r2SCAN+rVV10 gives a restructured hexagonal La<sub>2</sub>O<sub>3</sub>(0001) surface, hydroxylated with OH groups, onto which 3.3 HCl per nm² have been adsorbed (1.20 nm² cell) (remark: a rebuilt layer, which a real surface needn't reach) an average Bader charge, before surface modification, on surface La atoms that receive 2 added Cl of 2.14 e, a mean net atomic charge (Bader) after modification, surface La with 2 added Cl neighbors of 2.17 e, an initial mean bond distance to back-bonded O neighbors, intact bonds, for surface La that takes up 2 added Cl of 2.462 Å and a d<sub>bb</sub>(La–O), mean over intact back bonds, after modification, surface La bonded to 2 added Cl of 2.499 Å. PBE0-D3(BJ)//ωB97X-D3(BJ) predicts that gaseous WI⁻ (quintet, anion of: tungsten monoiodide) (remark: a ground state's spin is unsure) has a spin-state electronic energy gap (septet minus quintet) of -0.15 eV.